Formula & Symmetry & System & Functional & Remark & Result \\
\hline
monoclinic hafnia & - & nitrogen at the oxygen position, Wyckoff position 4e, coordinated by 3 Hf and 1 O at an average distance of 2.19 Å & HSE06 & - & distance from the N atom to its nearest neighbour, O (charge +2) 1.39 Å; displacement of the N atom from the lattice site (charge +2) 0.66 Å; distance from the N atom to its nearest neighbour, O (charge +1) 1.50 Å; displacement of the N atom from the lattice site (charge +1) 0.55 Å; distance from the N atom to its nearest neighbour, Hf (charge 0) 2.11 Å; displacement of the N atom from the lattice site (charge 0) 0.04 Å \\
t-zirconium dioxide & - & nitrogen at the oxygen position & HSE06 & this charge state isn't settled & distance from the N atom to its nearest neighbour, O (charge +1) 1.46 Å; displacement of the N atom from the lattice site (charge +1) 0.03 Å \\
α-Al2O3 & R-3c & N on O's site & r²SCAN & this charge state isn't settled & distance from the N atom to its nearest neighbour, O (charge +5) 1.28 Å; displacement of the N atom from the lattice site (charge +5) 1.49 Å; distance from the N atom to its nearest neighbour, O (charge +4) 1.37 Å; displacement of the N atom from the lattice site (charge +4) 1.50 Å; distance from the N atom to its nearest neighbour, Al (charge +1) 1.93 Å; displacement of the N atom from the lattice site (charge +1) 0.17 Å \\
rutile TiO2 & P42/mnm & N on O's site & DD-RSH-CAM & this charge state isn't settled & distance from the N atom to its nearest neighbour, O (charge +5) 1.37 Å; displacement of the N atom from the lattice site (charge +5) 1.76 Å; distance from the N atom to its nearest neighbour, O (charge +4) 1.32 Å; displacement of the N atom from the lattice site (charge +4) 1.35 Å; distance from the N atom to its nearest neighbour, Ti (charge -1) 1.87 Å; displacement of the N atom from the lattice site (charge -1) 0.00 Å \\